[r2SCAN+rVV10] tetragonal (P4mm) PbTiO₃(001) sandwiched between SrO-terminated SrRuO₃(001) electrodes under short-circuit conditions, 25 cation planes thick, ending in TiO2, cubic perovskite SrRuO3 strained to fit the film, abrupt single-domain model, planes counted from the interface that the polarization points away from (remark: not checked against measurements): out-of-plane component of the cation–anion relative polar displacement for cation layer 25 = 0.17 Å